With r2SCAN+U, we obtain for Sr2ScMoO6 (P-1) a net spin moment of 0.00 μB/atom.
With r2SCAN+U shifted to the HSE06 gap, we obtain for TmMoO4 (C2/c) (remark: 4f levels left out) a calculated absorption onset relative to the band gap of 0.74 eV, a photon energy hν at the 10 per micron onset of direct absorption of 3.98 eV, an α_dir(589 nm) of 0.59 per μm and a photovoltaic efficiency limit of a 0.5 μm film from direct optical transitions of 9.8 %.
Calculations on La2BiO5 (C2) with r2SCAN shifted to the HSE06 gap yield a calculated absorption onset relative to the band gap of 0.55 eV, a photon energy hν at the 10 per micron onset of direct absorption of 2.88 eV, an α_dir(589 nm) of 0.00 per μm and a photovoltaic efficiency limit of a 0.5 μm film from direct optical transitions of 8.7 %.
Calculations on Rb7Au5H2 (Immm) with r2SCAN yield an intensity reflection coefficient at 450 nm of 14 %, an intensity reflection coefficient at 550 nm of 6 %, an intensity reflection coefficient at 633 nm of 5 % and an intensity reflection coefficient at 650 nm of 7 %.
With r2SCAN, we obtain for Ca2Pt2In3 (C2/m) a real part ε_1 of the complex permittivity for 633 nm light of -6.4 and an imaginary dielectric function ε_2(633 nm) of 16.
Calculations on Pt9Ga2Sb (P4/mmm) with r2SCAN yield an interband ε_2 at 3 eV of 23 and an interband ε_2 at 5 eV of 8.8.
With r2SCAN, we obtain for PrY3S6 (P2_1/m) a m_e* along b of 0.43 m_e, an effective mass of electrons at an angle of 10° to the normal of the ab plane of 0.93 m_e and an electron effective mass in a direction tilted 10 degrees from the a axis of 1.5 m_e.
With r2SCAN, we obtain for La2Pd4AuP3 (P-4m2) an average atomic basin volume of lanthanum from Bader analysis of 20.7 Å3, an average atomic basin volume of palladium from Bader analysis of 17.8 Å3, an average atomic basin volume of gold from Bader analysis of 20.4 Å3 and an average atomic basin volume of phosphorus from Bader analysis of 17.9 Å3.
Calculations on Mo4Fe2N (Fd-3m) with r2SCAN yield an average atomic basin volume of molybdenum from Bader analysis of 14.5 Å3, an average atomic basin volume of iron from Bader analysis of 11.6 Å3 and an average atomic basin volume of nitrogen from Bader analysis of 9.1 Å3.
Calculations on Cu6Al (R-3) with r2SCAN yield a formation energy per atom of -0.04 eV per atom.
With r2SCAN, we obtain for Ag5Sn (C2) an Ag 4d electron count per atom (filled states) of 9.9, a silver 4d band centre (filled states only, Fermi level at zero) of -5.01 eV, a Sn 5s electron count per atom (filled states) of 1.6, a tin 5s band centre (filled states only, Fermi level at zero) of -7.68 eV, a Sn 5p electron count per atom (filled states) of 3.2 and a tin 5p band centre (filled states only, Fermi level at zero) of -3.53 eV.
With r2SCAN, we obtain for AcPaPt2Ge2 (P-3m1) a real part ε_1 of the complex permittivity for 633 nm light of 4.4 and an imaginary dielectric function ε_2(633 nm) of 21.